Computed values

tetragonal Rb₂MnSnS₄ (No. 82) by r2SCAN+rVV10 -> mean net atomic charge of Rb from Bader analysis 0.82 e, mean net atomic charge of Mn from Bader analysis 1.21 e, mean net atomic charge of Sn from Bader analysis 1.56 e, mean net atomic charge of S from Bader analysis -1.11 e
tetragonal HfCu₄Zn₈ (No. 139) by r2SCAN meta-GGA -> mean net atomic charge of Hf from Bader analysis 1.57 e, mean net atomic charge of Cu from Bader analysis -0.31 e, mean net atomic charge of Zn from Bader analysis -0.04 e